Calculated properties

ordered Hf1.5Ti0.5BiP in P3m1
functional: HSE06 hybrid DFT
density of states within about 0.4 eV of the Fermi level: 0.261 states/eV per atom
shear modulus (Hill average): 70.95 GPa
Young's modulus (Hill average): 177.9 GPa
elastic constant C11: 185.6 GPa
elastic constant C12: 75.72 GPa
elastic constant C13: 90.18 GPa

Ru2Si in C2/m, (100)-oriented surface, film thickness 4.9 Å
functional: HSE06 hybrid DFT
remark: doubtful: it includes the strain energy of another functional's geometry
surface energy: 2.96 J/m²

kotoite-type Co3B2O6
functional: DFT (PBEsol)
remark: not the ground state
largest spin moment on one atom: 2.580 μB

ordered CuIn0.5Al0.5SSe in C2, (100)-oriented surface, film thickness 13.8 Å
functional: vdW-DF3-opt2
remark: doubtful: it includes the strain energy of another functional's geometry
surface energy: 0.91 J/m²

InGa2Te4 in I-4, neutral Ga-on-In antisite, 35-atom cell
functional: HSE12s
density of states within about 0.4 eV of the Fermi level: 0.449 states/eV per atom

Ti3Nb2VN6 in Pmm2, W substituting for Nb (site 1 of 2), 1 in 8
functional: r2SCAN+D3(BJ)-ATM
density of states within about 0.4 eV of the Fermi level: 0.428 states/eV per atom
spin polarisation near the Fermi level: 7.72 %
net spin moment of the cell: 5.789 μB
largest spin moment on one atom: 1.595 μB

HfTi2Si2 in P4/mbm
functional: HSE06 hybrid DFT
density of states within about 0.4 eV of the Fermi level: 0.527 states/eV per atom

Au2InSn in R3m
functional: DFT (PBEsol)
lowest optical phonon at the zone centre (negative if imaginary): 68.18 cm⁻¹

BaMg5Au2 in Immm
functional: PET-OMAD-S (machine-learned potential)
bulk modulus: 40 GPa

ordered GaTe0.5S0.5 in P-3m1, nanosheet, 2 ML
functional: r2SCAN+D3(BJ)
mean electron effective mass: 0.19 electron masses

YAuAgIn in F-43m, (110)-oriented surface, film thickness 7.3 Å
functional: TM
work function: 3.89 eV

Fe3Sn2Ge in P6/mmm, As substituting for Ge, 1 in 6
functional: MACE-MPA-0 (machine-learned potential)
remark: not the ground state
substitution energy: -0.02 eV